r²SCAN+rVV10 gives a neutral N atom on Si's site in Si(001)-(2×1):Br (2.36 nm² surface cell) a mean nearest-neighbour N–host distance in the ninth atomic layer of 1.84 Å and a mean host–N bond length for substitutional N in the top atomic layer, minus that site's Br of 1.81 Å.